Computed values

We ran r²SCAN on CsZnBe<sub>2</sub>F<sub>8</sub> (R-3) and found that its E above hull is 60 meV/atom, its cohesive energy is 4.30 eV atom⁻¹ and its mass density is 3.55 g/cm3. We ran r²SCAN on Ga<sub>8</sub>Al (P-1) and found that its imaginary part of the interband dielectric function at 0.5 eV is 166, its imaginary part of the interband dielectric function at 0.75 eV is 88, its imaginary part of the interband dielectric function at 1 eV is 65, its imaginary part of the interband dielectric function at 1.25 eV is 53, its imaginary part of the interband dielectric function at 1.5 eV is 46 and its imaginary part of the interband dielectric function at 2 eV is 32.